HSE predicts that the Vac_Al defect in θ-Al2O3 (charge -1, spin 1, on the Al site with 4 O at a mean 1.77 Å, about C2h symmetry, nucleus: Al with 4 O at 1.74 to 1.81 Å, 3.36 Å from the atom with the most spin, mean of 4 alike) has a ²⁷Al C_Q of 7.68 MHz, a η of 0.49 and a spin density integrated over the atom's Voronoi cell of 0.000 electrons.